Calculated properties

When InSbTe₂ (P4/mmm) is calculated with r²SCAN+rVV10, the C11 is 77.9 GPa, the C12 is 55.9 GPa, the C13 is 21.8 GPa, the C33 is 118 GPa, the C44 is 11.8 GPa and the C66 is 48.2 GPa.

When Ta₆InSb (Pm-3) is calculated with DFT-r2SCAN, the reflectance (λ = 450 nm) is 50 %, the reflectance (λ = 550 nm) is 55 %, the reflectance (λ = 633 nm) is 57 % and the reflectance (λ = 650 nm) is 56 %.

We ran DFT-r2SCAN on ScTi₂In (Ama2) and found that its In quadrupolar coupling constant C_Q (absolute value) is 6.82 MHz and its highest In NQR frequency is 1.13 MHz.

We ran DFT-r2SCAN on Ni₇InGe₂ (I4/mmm) and found that its Ge quadrupolar coupling constant C_Q (absolute value) is 4.64 MHz and its highest Ge NQR frequency is 0.774 MHz.

When V2WTe6 (C2/m) is calculated with r²SCAN+rVV10, the principal EFG component V_zz at the V site is -4.30 ×10²¹ V/m², the EFG asymmetry (V) is 0.40, the V quadrupolar coupling constant C_Q (absolute value) is 5.41 MHz, the highest V NQR frequency is 1.14 MHz, the principal EFG component V_zz at the W site is -20.8 ×10²¹ V/m² and the EFG asymmetry (W) is 0.61.

When LaMgPdCu (R3m) is calculated with DFT-r2SCAN, the L* (CIELAB colour) is 78, the CIELAB a* is 5, the CIE b* is 11 and the chroma C* is 12.

We ran DFT-r2SCAN on Ti₅Ru₆As (Immm) and found that its As 4p electron count per atom (filled states) is 3.5 and its arsenic 4p band centre (filled states only, Fermi level at zero) is -6.00 eV.

When C24H32O5 (P1) is calculated with r²SCAN+rVV10, the electron effective mass at 5° from the a axis is 3.3 m_0 and the electron effective mass at 5° from the normal to the ac plane is 12 m_0.

When NaTl₃Cu₄Te₂O₁₂ (C2/m) is calculated with DFT-r2SCAN, the Cu spin moment magnitude (with SOC) is 0.65 μB.

We ran DFT-r2SCAN on Ce2NiIr (P21/m) and found that its Ce 5d electron count per atom (filled states) is 2.5, its cerium 5d band centre (filled states only, Fermi level at zero) is -2.47 eV, its Ce 4f electron count per atom (filled states) is 1.0, its cerium 4f band centre (filled states only, Fermi level at zero) is -1.00 eV, its Ni 3d electron count per atom (filled states) is 8.8 and its nickel 3d band centre (filled states only, Fermi level at zero) is -2.06 eV.

We ran r²SCAN+rVV10 shifted to the HSE06 gap on PrNdCl₃ (C2/m) and found that its index of refraction along b at a wavelength of 589 nm is 2.05, its principal index of refraction at λ = 589 nm with vibration direction 31° from c is 2.08 and its index of refraction at 589 nm along a principal axis tilted 58° from a is 2.81.

When AgCu₃Ni₄O₁₂ (Im-3) is calculated with r²SCAN+U, the Cu–O nearest-neighbor distance is 1.83 Å, the Ni–O nearest-neighbor distance is 1.93 Å and the Ag–O nearest-neighbor distance is 2.58 Å.

When Mg6In2Sn (P42/mnm) is calculated with DFT-r2SCAN, the average Bader volume of Mg is 11.9 Å3, the average Bader volume of In is 46.2 Å3 and the average Bader volume of Sn is 41.3 Å3.

We ran DFT-r2SCAN on CePtSn (Pnma) and found that its ρλ product along the least favorable axis is 35.3 ×10⁻¹⁶ Ω m².

When FrPaB₂O₆ (Pmn2₁) is calculated with DFT-r2SCAN, the E_above_hull is 0.0 meV atom⁻¹, the theoretical density is 5.42 g/cc and the spin-orbit-corrected formation energy per atom is -2.998 eV atom⁻¹.

We ran DFT-r2SCAN on Pd₁₂In₃Bi (P4/mmm) and found that its Pd–In nearest-neighbor distance is 2.81 Å, its Pd–Pd nearest-neighbor distance is 2.81 Å and its Pd–Bi nearest-neighbor distance is 2.84 Å.

When BiRhO₃ (R3c) is calculated with DFT-r2SCAN, the V/N is 12.4 A^3/atom.

When Ti3Pt2Zn2 (Cmmm) is calculated with DFT-r2SCAN, the DOS at the Fermi level (SOC included) is 0.48 per eV per atom and the atomisation energy per atom including spin-orbit effects is 4.54 eV atom⁻¹.

When Gd3SbO7 (Cmcm) is calculated with DFT-r2SCAN, the a-axis hole effective mass is 0.87 m_0, the hole mass along the b-axis is 3.5 m_0 and the m*_h,∥c is 4.5 m_0.

When Eu(OH)I (C2/m) is calculated with DFT-r2SCAN, the m*_DOS (electrons) is 0.20 m_0, the N_c at 300 K is 2.2e+18 cm^-3, the spacing of the two lowest conduction bands in the spin channel of the CBM is 1.03 eV, the energy of the opposite-spin conduction band minimum above the CBM is 0.30 eV, the m*_DOS,h is 34 m_0 and the valence-band effective DOS at 300 K is 4.9e+21 cm^-3.

We ran r²SCAN + SOC on Rb₃Cu₂Br₇ (Ccce) and found that its Cu orbital moment for magnetization along the b axis is 0.012 μB and its orbital moment of Cu for a-axis magnetisation is 0.020 μB.

When CaAgGa (C2/m) is calculated with DFT-r2SCAN, the V/N is 22.0 A^3/atom.

We ran r²SCAN+U on Cu₃Co(OH)₆Cl₂ (C2/m) and found that its Cl quadrupolar coupling constant C_Q (absolute value) is 5.25 MHz and its highest Cl NQR frequency is 2.63 MHz.

When RhGa₂Ge (Cmcm) is calculated with DFT-r2SCAN, the ħω_p is 3.83 eV, the rms electron group velocity at E_F is 6.78 ×10⁵ m/s, the ρ·λ is 23.6 ×10⁻¹⁶ Ω m², the smallest principal plasma frequency is 2.88 eV, the maximum plasma frequency is 4.95 eV and the ρ × λ (best axis) is 14.6 ×10⁻¹⁶ Ω m².

We ran DFT-r2SCAN on Sr₁₁Mg₂Si₁₀ (C2/m) and found that its ħω_p is 1.32 eV, its rms electron group velocity at E_F is 3.64 ×10⁵ m/s, its ρ·λ is 110 ×10⁻¹⁶ Ω m², its smallest principal plasma frequency is 0.30 eV, its maximum plasma frequency is 2.14 eV and its ρ × λ (best axis) is 44.3 ×10⁻¹⁶ Ω m².

When Rb₃Bi₂Br₃Cl₆ (P321) is calculated with r²SCAN+rVV10 shifted to the HSE06 gap, the photon energy at which the direct absorption coefficient reaches 1 μm⁻¹ is 3.73 eV, the calculated optical absorption onset relative to E_g is 0.04 eV, the photon energy at which the direct absorption coefficient reaches 10 μm⁻¹ is 3.97 eV, the α_direct at λ = 589 nm is 0.00 per μm and the photovoltaic efficiency limit of a 0.5 μm film from direct optical transitions is 0.4 %.

We ran DFT-r2SCAN on LaFeC₂ (P4₁) and found that its V/N is 14.0 A^3/atom.

We ran DFT-r2SCAN on Sc₃Rh₂Al₉ (Immm) and found that its reflectance (λ = 450 nm) is 51 %, its reflectance (λ = 550 nm) is 54 %, its reflectance (λ = 633 nm) is 54 % and its reflectance (λ = 650 nm) is 55 %.

When Y₅Pt₂In₄ (Pbam) is calculated with DFT-r2SCAN, the Y 4d projected DOS at the Fermi level (states/eV per Y atom) is 0.71, the Pt 5d projected DOS at the Fermi level (states/eV per Pt atom) is 0.13, the In 5s projected DOS at the Fermi level (states/eV per In atom) is 0.028 and the In 5p projected DOS at the Fermi level (states/eV per In atom) is 0.34.

We ran DFT-HSE06 on ordered ScAs₀.₂P₀.₈ (I4/m) and found that its calculated band gap is 0.00 eV.

We ran r²SCAN+rVV10 on gallium bismuthide (GaBi) (Fmmm) and found that its V/N is 25.7 A^3/atom.

We ran DFT-r2SCAN on Ba₅TiN₄F₂ (Amm2) and found that its electron effective mass m* is 0.89 m_0.